Within DFT (r2SCAN), Li₃Zn₂Sn₄ in P6₃/mmc, no. 194 (remark: metallic, and in good metals electrons carry most of the heat) is found to have a bulk over shear modulus of 1.55, a longitudinal sound speed of 4.01 km/s, a transverse sound speed of 2.36 km/s, a mean sound speed of 2.62 km/s, a Debye temperature of 279 K and a minimum lattice thermal conductivity of 0.63 W/(m K).
Within DFT (r2SCAN), Sr3Zn2In2Ge4 in P-3m1 is found to have a reflectance (450 nm) of 54 %, a reflectance (550 nm) of 50 %, a reflectance (633 nm) of 53 % and a reflectance (650 nm) of 53 %.
Rh₇Si in Fm3̄m, no. 225 was studied in DFT (r2SCAN), where its energy of formation equals -0.2 eV per atom.
Within DFT (r2SCAN), YScRh₄Ga₂ in P4/mmm, no. 123 is found to have a width of hyperbolic range of 0.00 eV and a mean interband ε2 from 800 to 2500 nm of 41.